Simulation summary

Within PET-OMAD-S+D3(BJ) (machine-learned potential), Hg2PbSiP4 (I-4) is found to have a lowest ω_opt(Γ) (< 0 if imaginary) of 35.79 cm^-1.